Simulation summary

compound	space group	theory	principal EFG component Vzz at the Li site [×10²¹ V/m²]	asymmetry parameter of the electric field gradient at Li	Li quadrupolar coupling constant CQ (absolute value) [MHz]	highest Li NQR frequency [MHz]	principal EFG component Vzz at the Sn site [×10²¹ V/m²]	asymmetry parameter of the electric field gradient at Sn
LiSn(CO3)(PO4)	P2_1/m	r2SCAN	-0.18	0.87	0.174	0.097	-8.15	0.70